Calculated properties

r2SCAN gives an In atom (bonded to 5 O; to 6 O without the defect; 2.28 Å from the defect) at an O vacancy (charge 0; the missing O was bonded to 3 In and 1 Zn; nearest metals In at 1.7 Å, Zn at 1.7 Å, In at 2.3 Å, In at 2.6 Å and Ga at 3.6 Å) in InGaZnO4 with an amorphous structure (remark: not checked against measurements; a learned potential made the glass; with the core hole its sign may differ) an In 1s XPS binding energy shift (initial-state approximation) referenced to the mean of all In sites in the defect-free film of 0.28 eV and an initial-state ΔBE(In 1s) vs. the same atom without the defect of 0.42 eV.